mohite (Cu$_{2}$SnS$_{3}$) by GGA-PBEsol => minimum distance from Sn to its nearest neighbors 2.413 Å, longest Sn bond length in the first coordination shell 2.518 Å
SiGe (space group P-6m2) by GW (G0W0 from PBE) => theoretical E$_{g}$ 0.56 eV; vs experiment: Si0.5Ge0.5 (alloy, amorphous): optical gap = 1.43 eV (film, hydrogenated a-Si,Ge:H, about 50 at.% Ge, magnetron sputtered, Tauc plot)
ZrI4 (space group P2/c) by PBE+D3(BJ) => formation energy per atom -1.25 eV atom⁻¹; vs experiment: ZrI4 (cubic, Pa-3): formation enthalpy = -485 kJ/mol
Tl$_{2}$InGaSe$_{4}$ (space group #121), +3% uniaxial deformation along [001] by GGA-PBE (remark: doubtful) => relative permittivity ε$_{r}$ (electronic contribution, averaged over directions) 8.960, n$_{∞}$ (orientational average) 2.993
HfSi$_{5}$N$_{8}$ (space group #82) by PET-MAD-S 1.6 (machine-learned potential) => volume 10.5 Å^3/atom
Co$_{2}$ZrSi$_{2}$ (space group #139), shear strain of +0.75% between the [100] and [001] directions by PET-OMAD-S (machine-learned potential) => strain-induced change in total energy 0.272 meV/atom, shear stress component 0.866 GPa
beta-tin Si, +2% equibiaxial strain in (001) by GGA-PBEsol => lowest zone-center optical phonon frequency (negative if imaginary) 114.0 cm^-1
SnMoSe$_{4}$ (space group #10) by r²SCAN+rVV10 => a 5.850 Å, lattice parameter b 3.594 Å, unit cell dimension c 6.788 Å, ρ 6.177 g/cc, average nearest-neighbor distance 2.572 Å, ∠(a, c) of the conventional cell 92.09 deg